Computed values

## Nb1 Ni1 in P21/m
DFT-HSE06 results
energy of formation: -0.10 eV/atom
experimental value: Nb1 Ni1 (phase not stated): formation enthalpy -45.2 kJ/mol, or -0.234 eV/atom